Compound  Case  Method  Remark  Segregation energy of the most favorable segregation site, with respect to an interstitial site in bulk WSi2 (negative for binding) [eV]
interstitially dissolved C at the (114)[1-10] symmetric tilt boundary in C11b WSi2  areal solute density 1/0.82 nm⁻²  r2SCAN  not checked against measurements  -3.03
tetragonal-phase WSi2(110) / TiN(111) (N-terminated) coincidence interface containing interstitial O  interfacial solute density of one atom per 0.71 nm², 4:9 surface cells in coincidence at 0.2°, TiN side strained by 1.2% and 0.4%  RPBE  not checked against measurements; an idealized interface, with no sites tried inside the TiN  -3.87